Crystal	Case	Functional	Remark	Result
the aqueous half-reaction [IrCl(H2O)5]³⁺ + e⁻ ⇌ [IrCl(H2O)5]²⁺	-	r²SCAN-D4/SMD//B3LYP-D4 with no outer waters and a literature proton hydration energy	the same calculation in ωB97M-V/SMD missed its lab check; the method's mean absolute error on like measurements is 0.26 V; a structure keeps a stray imaginary mode	standard reduction potential vs. SHE 2.33 V
P at the Σ5 (310)[001] symmetric tilt grain boundary in fcc Ir	one solute atom per 0.94 nm²	r²SCAN	not checked against measurements	free-surface segregation energy, ΔE_seg^FS, relative to substitutional solute in bulk Ir, for the lowest-energy site on either fracture surface (negative = segregation favored) -4.32 eV
PhEt adsorbed on Ru(0001)	PhEt: ethylbenzene	detailed balance with unit sticking on rev-vdW-DF2	this method missed its lab check on binding energies	log₁₀ of the desorption rate coefficient in s⁻¹ at 200 °C -9.9; log₁₀ of the desorption rate coefficient in s⁻¹ at 300 °C -5.0; log₁₀ of the desorption rate coefficient in s⁻¹ at 400 °C -1.6
indium zinc oxide (amorphous, 1 In per 1 Zn)	In atom (bonded to 6 O; 2.85 Å from the defect) at interstitial H (charge +1; as a hydroxyl; nearest metals In at 2.6 Å, In at 2.6 Å, In at 2.7 Å, In at 2.8 Å and In at 2.8 Å)	HSE06 on r²SCAN geometries	such values missed their lab check, which had only other elements; a learned potential made the glass; includes a lasting rearrangement of the glass	C_Q(¹¹⁵In) 303 MHz